1. CsSc8Ge4N3 in P4/mmm, No. 123: r²SCAN volume per atom 21 Å^3/atom
2. Cs2Sr3Ti4O11(OH)2 in Fmm2, No. 42: r2SCAN+rVV10 enthalpy of formation -2.9 eV atom⁻¹
3. (001)-oriented Ba10Au3I17 surface in P21/m, No. 11: r2SCAN+rVV10 surface energy per unit area 0.3 J m⁻²
4. SrCa2Al6C6 in P-31m: HSE calculated bandgap 1.4 eV
5. (001)-oriented MnMoTeO6 surface in P21212, No. 18: r2SCAN+U+rVV10 valence band maximum below the vacuum level 7.3 eV
6. Ba7Ca8Ni(O2)16 in P1: PBE0 enthalpy of formation -1.8 eV atom⁻¹
7. (111)-oriented RhIrP surface in Fm-3m, No. 225: RPBE (remark: on (111), nearest to Ir) dissociative adsorption barrier of gas-phase H2 (RPBE) 0.15 eV, H2 dissociation TS energy (RPBE) 0.15 eV, RPBE energy of H2 fragments coadsorbed on neighboring sites -0.35 eV
8. YCrWO6 in Pna21: r²SCAN largest site-resolved magnetic moment 2.34 Bohr magnetons, saturation magnetic polarisation J_s 0.00 T, energy of the lowest non-ferromagnetic order relative to the ferromagnetic state -7 meV per magnetic atom
9. (11-1)-oriented Cd15Zn16AlPTe31 surface in Cm, No. 8: r²SCAN surface energy per unit area 0.3 J m⁻²
10. HfGe11S24 in P2, No. 3: r2SCAN+rVV10 G-modulus 15 GPa, Young's modulus 37 GPa
11. Sr4MgSiTe2Se in P63/mmc, No. 194: r2SCANh calculated bandgap 1.2 eV
12. YCu2ScS4 in Pm, (10-1) surface: r²SCAN surface energy per unit area 0.5 J m⁻²
13. wulfenite (PbMoO4), (101) face: r²SCAN valence band maximum below the vacuum level 6.2 eV
14. ordered Rb0.5K0.5Si in P23, No. 195, V_K⁰: r²SCAN change in net magnetic moment per vacancy 0.93 Bohr magnetons
15. LaSbN2 in Cc, No. 9: r²SCAN net magnetic moment μ 0.0 Bohr magnetons per atom
16. NiPt in Pmma: r²SCAN volume per atom 13 Å^3/atom
17. NaMn11Ge11O32(CO4) in P1, No. 1: HSE calculated bandgap 2.0 eV
18. Sc2Ti6N7 in Fm-3m, No. 225: GGA-PBEsol enthalpy of formation -1.9 eV atom⁻¹
19. Nb2PdS6 in C2/m, No. 12: r2SCAN+rVV10 enthalpy of formation -1.0 eV atom⁻¹
20. AgNiO2 in Cm, No. 8: r²SCAN calculated bandgap 0.0 eV
21. CaCoNiSi2 in I-4m2: r²SCAN enthalpy of formation -0.6 eV atom⁻¹
22. CoPdGe2 in Pmc21: r²SCAN enthalpy of formation -0.3 eV atom⁻¹
23. PbTi14Sn4TcO40 in P-1, No. 2: r²SCAN enthalpy of formation -2.8 eV atom⁻¹
24. K2Pt7In2Sn6 in P-3m1, No. 164: r2SCAN+rVV10 volume per atom 24 Å^3/atom